crystal	symmetry	case	method	remark	binding energy of interstitial Cl to the vacancy (positive if they attract, without zero-point energy) [eV]	binding energy of interstitial Cl to the vacancy (positive if they attract, with zero-point energy from r2SCAN) [eV]
Ti₂CN	I4₁/amd	Cl at a vacancy trap on the C sublattice, Cl next to 6 Ti and 5 N and 7 C, one N atom moved from its own site to a site of C	RPBE on rescaled r2SCAN geometries	not checked against measurements; the lowest interstitial has a host atom off its site, which may take a high barrier to reach; in the undisturbed crystal it would dissolve less, bind to vacancies much more strongly and perhaps move faster; the small cell strains the interstitial, raising its energy; the lone vacancy reconstructs, with one N atom moved from its own site to a site of C	5.25	5.25